Computed values

Task: estimate the r2SCAN result for Mn2 S4 Sn1 [Cmmm].
Answer: net magnetization 0.00 μ_B/atom

Q: What does r2SCAN+rVV10 give for Bi1 Li1 Se2 [Fdd2]?
A: The net magnetization is 0.00 μ_B/atom.

Task: estimate the r2SCAN+rVV10 result for Pd1 Te6 Y2 [C2/m].
Answer: net magnetization 0.00 μ_B/atom

Q: What does r2SCAN+rVV10 give for B2 F7 Rb1 [Imm2]?
A: The net magnetization is 0.00 μ_B/atom.

Q: What does r2SCAN give for Sc6Ru7Al16 [Fm-3m]?
A: The net magnetization is 0.00 μ_B/atom.

Task: estimate the r2SCAN result for LaFe2P2 [I4/mmm].
Answer: net magnetization 0.00 μ_B/atom

Q: What does r2SCAN give for Ca1 H6 Lu1 Ru1 [F-43m]?
A: The net magnetization is 0.00 μ_B/atom.

Task: estimate the r2SCAN result for C1 Si1 Th2 [R-3m].
Answer: net magnetization 0.00 μ_B/atom